Calculated properties

r²SCAN predicts that BaCe₂NiS₅ (I4/mcm) has an E_hull of 9 meV atom⁻¹, a cohesion energy of 5.28 eV per atom and a volumetric mass density of 5.07 g/cm3.